First-principles data

a-Ga-Zn-O (cation ratio Ga:Zn = 5:1), Ga atom (neighbours O at 1.83, 1.85 and 1.87 Å; H at 1.55 Å; nearest metal Ga at 3.08 Å; 1.55 Å from the defect) at an O vacancy holding one H (charge -1; as H on metal; the missing O was bonded to 3 Ga and 1 Zn; nearest metals Ga at 1.6 Å, Ga at 1.7 Å, Ga at 2.3 Å, Zn at 2.6 Å and Ga at 3.4 Å); LAK on r2SCAN geometries (remark: such values missed their lab check; a learned potential made the glass; metals trap two of the electrons); C_Q(⁷¹Ga): -22.1 MHz; ηQ: 0.41
monoclinic hafnium oxide, Ca incorporated on the Hf sublattice paired with Sn incorporated on the Hf sublattice, charge -1, spin 1/2, about C1 symmetry, nucleus: O with 3 Hf at 2.05 to 2.13 Å, 4.93 Å from the atom with the most spin; r2SCAN on HSE06 geometries (remark: this charge is never the stable one; in a test radical the isotropic part was over 25% off the all-electron value); isotropic hyperfine interaction with the oxygen-17 nucleus: -4.25 MHz; A_dip(¹⁷O) (A∥ = A_iso + 2A_dip): -3.76 MHz
F_O in amorphous In-Ga-Zn-O (In:Ga:Zn = 3:2:1), O site, first coordination shell in the undefected structure: 2 Ga (1.85, 1.88 Å) + 1 In (2.20 Å); HSE06 (relaxed in HSE06) (remark: a learned potential made the glass; not checked against measurements; one site in one model); Fermi level, counted upwards from the conduction band minimum, at which the ion takes two electrons and parts into a neutral O vacancy and a distant ion (charge +1): 0.60 eV
Se-substituted β-Ga2O3 (C2/m, Se on O sites, Se/(Se+O) = 5.56 at.%, 3.2×10²¹ cm⁻³), q = 0 dopants in a periodic supercell, 3 Ga first neighbours incl. 1 tetrahedral Ga, undoped-host r2SCAN lattice parameters, scalar-relativistic; LAK on r2SCAN geometries (remark: not checked against measurements; the valence band edge is ill-defined); calculated mean energy of the third-lowest impurity band in the gap (above the valence band edge): 0.97 eV; calculated bottom of the third-lowest impurity band in the gap (above the valence band edge): 0.81 eV; calculated top of the third-lowest impurity band in the gap (above the valence band edge): 1.22 eV; filling of the third-lowest impurity band in the gap: 100 %; share on Se of the third-lowest impurity band in the gap: 39 %; share on Se's neighbors of the third-lowest impurity band in the gap: 8 %
the reaction Al(C2H5)2(Cp)* → Al(C2H5)(Cp)* + C2H5* on Al-terminated NiAl(100); rev-vdW-DF2 (remark: this method missed its lab check; an adsorbate's ring lies on the surface, and has nearly left its metal); activation energy from the adsorbed reactant: 0.43 eV
(0001) face of beta-Si3N4 carrying 6.0 NH2 sites and 6.0 NH sites per nm², band of the Hf-N stretch of NH2 bonded to Hf (mixed with the motion of the slab's own bonds; one mode per cell) at the reacting site after the step N-H* + N-Hf(NH2)3* → (N)2Hf(NH2)2* + NH3 (earlier: HfCl4 binds at N-H and loses Cl as HCl, then NH3 replaces the grafted group's Cl with NH2, releasing HCl (three times)), simulation cell of 1.5 nm²; DFT-PBEsol (remark: not checked against measurements; the product may have lower forms; less sure, as it couples to atoms that were held; rough, from few k-points); absolute IR intensity A per cell (E ∥ surface, both directions summed): 44 km/mol
Si(100)-(2×1), with one Cl on each dimer atom, then modified (Cl replaced by F: 0.8 per nm²), recoil ejection of SiF from the surface, kick along the outward normal to the group SiF as a whole, which has 3 Si-Si bonds to the surface and whose Si lies 1.95 Å below the highest atom, 1.18 nm² cell at 0 K, one trajectory after a recoil of 8.288 eV; r2SCAN molecular dynamics; maximum substrate atom displacement at the moment of SiF escape: 0.88 angstrom
indium nitride, vanadium incorporated on the In sublattice, charge state +2, free-carrier scattering neglected, defect concentration 1 × 10²⁰ cm⁻³, directionally averaged; r2SCAN + T-matrix and Boltzmann transport (remark: this method missed its lab check on dopants that give free carriers; the defect's scattering is probably a little low; the change in the bonds probably reaches beyond the atoms calculated); lattice thermal conductivity (T = 300 K, boundary mean free path Λb = 20 nm): 9.14 W/m-K; lattice thermal conductivity (T = 300 K, boundary mean free path Λb = 100 nm): 19.0 W/m-K; lattice thermal conductivity (T = 300 K, boundary mean free path Λb = 1000 nm): 36.0 W/m-K